Compound; Space group; Functional; Result
Sc4Bi2AsTe; Cmmm; r²SCAN; "density 6.626 g/cm³; mean distance to the nearest neighbour 2.855 Å; lattice constant a 8.313 Å; lattice constant b 11.71 Å; lattice constant c 4.120 Å; mean distance from Bi to its 6 nearest neighbours 2.932 Å"
In3GaAsPSb2; Cm; HSE; formation energy -0.3 eV/atom